DFT results

CrMnAs in P4/nmm, (001) surface, ending in Mn over As by r²SCAN => surface formation energy 0.8 J/m²
hexagonal ScAl3C3 (scandium aluminum carbide) in P63/mmc, #194, (0001) surface plane, a half layer of Sc termination above C by r²SCAN => surface formation energy 2.6 J/m²
tetragonal HoRh2Ge2 (holmium rhodium germanide) in I4/mmm, #139, (0 0 1) surface plane, a half layer of Ho termination above Ge by r²SCAN => surface formation energy 1.3 J/m²
orthorhombic Sc5Te2 (scandium telluride) in Cmcm, #63, (0 0 1) surface plane, Sc5Te2 termination above Sc5Te2 by r²SCAN => surface formation energy 0.9 J/m²
tetragonal HfCuSiAs in P4/nmm, #129, (1 0 0) surface plane, HfCuSiAs termination above HfCuSiAs by r²SCAN => surface formation energy 1.8 J/m²
monoclinic trivanadium tetrasulfide (V3S4) in C2/m, #12, (1 0 0) surface plane, a half layer of V termination above S by r²SCAN => surface formation energy 1.1 J/m²
orthorhombic NbSi (niobium silicide) in Cmcm, #63, (0 0 1) surface plane, a half layer of NbSi termination above NbSi by r²SCAN => surface formation energy 2.0 J/m²
tetragonal LuCuAs2 (lutetium copper arsenide) in P4/nmm, #129, (0 0 1) surface plane, a half layer of As termination above Lu by r²SCAN => surface formation energy 1.0 J/m²
monoclinic Sr2MnMoO6 (strontium manganese molybdenum oxide) in P21/c, #14, (1 0 -1) surface plane, O termination above O and O by r²SCAN+U => surface formation energy 1.2 J/m²
hexagonal UCo4B (uranium cobalt boride) in P6/mmm, #191, (10-12) surface plane, Co termination above CoB by r²SCAN => surface formation energy 2.3 J/m²
monoclinic YAg(CO3)2 in C2/c, #15, (2 2 -1) surface plane, O termination above O and 2 O by r²SCAN => surface formation energy 0.5 J/m²
rhombohedral Y4Rh9Ge5 (yttrium rhodium germanide) in R-3m, #166, (10-11) surface plane, a half layer of Rh termination above Y, Rh and Y by r²SCAN => surface formation energy 1.8 J/m²
stannite Cu2HgSiTe4 in I-42m, #121, (1 1 0) surface plane, a half layer of Cu termination above Te by r²SCAN+rVV10 => surface formation energy 0.6 J/m²
rock-salt NaCl in Fm-3m, (100) surface, ending in NaCl over NaCl by r²SCAN => surface formation energy 0.2 J/m² [lab value: surface energy = 0.3 J/m² ((100) face, 298 K)]
monoclinic ZrTi4N (zirconium titanium nitride) in C2/c, #15, (1 0 0) surface plane, a half layer of Zr termination above Ti by r²SCAN => surface formation energy 2.1 J/m²
C15 LaPt2, (1 1 0) surface plane, a half layer of LaPt termination above Pt by r²SCAN => surface formation energy 1.4 J/m²
monoclinic LaY3S6 (lanthanum yttrium sulfide) in P21/m, #11, (0 0 1) surface plane, S termination above YS by r²SCAN => surface formation energy 0.9 J/m²
cubic ordered Mg0.75Zn0.25O in P-43m, #215, (2 1 0) surface plane, a half layer of Mg termination above 2 O by r²SCAN => surface formation energy 1.9 J/m²
hexagonal MnPd5 intermetallic in P-62m, #189, (10-11) surface plane, a half layer of Mn termination above Pd by r²SCAN => surface formation energy 1.8 J/m²
NASICON-type MnTi4(PO4)6, (01-12) surface plane, P termination above 2 O by r²SCAN+U => surface formation energy 1.1 J/m²
Y4In2O in P21/m, (10-1) surface, ending in O over Y by r²SCAN => surface formation energy 0.8 J/m²
In4(P2S6)3 in P21/c, (101) surface, ending in 2 S (out of In2P2S6) over PS3 (out of InP2S6), InPS3 (out of InP2S6), In2P2S4 (out of In2P2S6) and InP2S6 by r²SCAN+rVV10 => surface formation energy 0.3 J/m²
Y2As4O9 in P-1, (010) surface, ending in O over Y by r²SCAN => surface formation energy 0.8 J/m²
tetragonal Gd5Au2Sb (gadolinium gold antimonide) in I4/mcm, #140, (0 0 1) surface plane, a half layer of Sb termination above 2 Gd by r²SCAN => surface formation energy 0.8 J/m²
triclinic Cu5O4(PO4)2 in P-1, #2, (1 0 0) surface plane, O (out of 3 O) termination above O, a half layer of P, 2 O (out of 3 O) and O by r²SCAN => surface formation energy 0.7 J/m²
hexagonal FeWN2 (iron tungsten nitride) in P63/mmc, #194, (10-10) surface plane, N termination above FeW by r²SCAN => surface formation energy 2.6 J/m²
SrGa2O4 in P21/c, (100) surface, ending in half a plane of O over half a plane of Sr, half a plane of O and O by r²SCAN => surface formation energy 1.1 J/m²
monoclinic NaZn(SO4)F in C2/c, #15, (1 0 0) surface plane, O termination above O and NaZnSF by r²SCAN => surface formation energy 0.3 J/m²
orthorhombic VAu5 intermetallic in Cmmm, #65, (0 0 1) surface plane, a half layer of Au termination above VAu2 by r²SCAN => surface formation energy 1.3 J/m²
orthorhombic HfZr5N3 (hafnium zirconium nitride) in Cmmm, #65, (0 1 0) surface plane, Zr termination above Zr2N2 and Hf by r²SCAN => surface formation energy 2.2 J/m²
Mg3Ir in P63cm, (10-10) surface, ending in Mg over MgIr, Mg and Mg3Ir by r²SCAN => surface formation energy 1.2 J/m²
CdGeN2 in Pna21, (110) surface, ending in CdN over Cd by r²SCAN => surface formation energy 1.9 J/m²